First-principles data

At the MACE-MPA-0 (machine-learned potential) level, AlRh₄Mg₂Si [P4/mmm, no. 123] shows a bulk modulus B of 171 GPa. At the PET-OMAD-S (machine-learned potential) level, Ga₂CuAu₄Y [P4/mmm, no. 123] shows a bulk modulus B of 109 GPa. At the PBEsol level, CdLi₂Br₄ [P4̄2m, no. 111] shows a bulk modulus B of 13 GPa. At the SevenNet-l3i5 (machine-learned potential) level, NiIrScY [F4̄3m, no. 216] shows a bulk modulus B of 130 GPa.